Simulation summary

Crystal & Symmetry & Functional & Remark & Electron band mass [m0] \\
\hline
HfTi3Ge2C6 & P3m1, No. 156 & r²SCAN & doubtful & 0.83 \\